First-principles data

[scalar-relativistic CCSD(T)] neutral C atom interacting with a neutral I atom in vacuum, CM-frame energies, classical scattering off the repulsive wall of the lowest electronic state found (remark: not checked against measurements): cross section for momentum transfer at an energy of 100 eV = 3.09 Å², cross section for momentum transfer at an energy of 300 eV = 1.72 Å², cross section for momentum transfer at an energy of 1000 eV = 0.805 Å², cross section for momentum transfer at an energy of 3000 eV = 0.345 Å²
[scalar-relativistic r²SCAN] neutral Cu atom interacting with a neutral In atom in vacuum, CM-frame energies, classical scattering off the repulsive wall of the lowest electronic state found (remark: not checked against measurements): cross section for momentum transfer at an energy of 100 eV = 4.36 Å², cross section for momentum transfer at an energy of 300 eV = 2.78 Å², cross section for momentum transfer at an energy of 1000 eV = 1.50 Å², cross section for momentum transfer at an energy of 3000 eV = 0.803 Å²
[scalar-relativistic LDA] neutral Si atom interacting with a neutral Ba atom in vacuum, CM-frame energies, classical scattering off the repulsive wall of the lowest electronic state found (remark: not checked against measurements): cross section for momentum transfer at an energy of 100 eV = 4.60 Å², cross section for momentum transfer at an energy of 300 eV = 2.62 Å², cross section for momentum transfer at an energy of 1000 eV = 1.28 Å², cross section for momentum transfer at an energy of 3000 eV = 0.606 Å²
[scalar-relativistic PBE0] neutral Al atom interacting with a neutral W atom in vacuum, CM-frame energies, classical scattering off the repulsive wall of the lowest electronic state found (remark: not checked against measurements): cross section for momentum transfer at an energy of 100 eV = 3.90 Å², cross section for momentum transfer at an energy of 300 eV = 2.36 Å², cross section for momentum transfer at an energy of 1000 eV = 1.20 Å², cross section for momentum transfer at an energy of 3000 eV = 0.609 Å²
[scalar-relativistic r²SCAN] an isolated pair of neutral I and Hg atoms, lowest electronic state found, classical scattering by the repulsive part of the potential, by centre-of-mass energy (remark: not checked against measurements): cross section for momentum transfer at an energy of 100 eV = 5.97 Å², cross section for momentum transfer at an energy of 300 eV = 3.95 Å², cross section for momentum transfer at an energy of 1000 eV = 2.31 Å², cross section for momentum transfer at an energy of 3000 eV = 1.29 Å²
[scalar-relativistic PBE0] neutral K atom interacting with a neutral Os atom in vacuum, CM-frame energies, classical scattering off the repulsive wall of the lowest electronic state found (remark: not checked against measurements): cross section for momentum transfer at an energy of 100 eV = 4.19 Å², cross section for momentum transfer at an energy of 300 eV = 2.64 Å², cross section for momentum transfer at an energy of 1000 eV = 1.46 Å², cross section for momentum transfer at an energy of 3000 eV = 0.761 Å²
[scalar-relativistic ωB97M-V] neutral Si atom interacting with a neutral Ni atom in vacuum, CM-frame energies, classical scattering off the repulsive wall of the lowest electronic state found (remark: not checked against measurements): cross section for momentum transfer at an energy of 100 eV = 2.81 Å², cross section for momentum transfer at an energy of 300 eV = 1.73 Å², cross section for momentum transfer at an energy of 1000 eV = 0.862 Å², cross section for momentum transfer at an energy of 3000 eV = 0.400 Å²
[scalar-relativistic Hartree-Fock] neutral Al atom interacting with a neutral Hg atom in vacuum, CM-frame energies, classical scattering off the repulsive wall of the lowest electronic state found (remark: not checked against measurements): cross section for momentum transfer at an energy of 100 eV = 4.10 Å², cross section for momentum transfer at an energy of 300 eV = 2.53 Å², cross section for momentum transfer at an energy of 1000 eV = 1.30 Å², cross section for momentum transfer at an energy of 3000 eV = 0.653 Å²